{"formula": "vapor-phase conversion of Co(acac)2 and AlH3 into CoH(acac) and AlH2(acac) via exchange of ligands", "case": "acac: acetylacetonate", "xc": "ωB97X-D3(BJ)", "Co-H distance (new bond, first product) [Å]": 1.58, "first-product Mayer bond order for the newly created Co–H bond": 0.98, "Hirshfeld stockholder charge on the first product's cobalt atom [e]": 0.37, "r(Al–O) for the bond formed in the second product [Å]": 1.84, "Mayer bond order of the new Al-O bond in the second product": 1.38, "Al Hirshfeld charge (product 2) [e]": 0.41}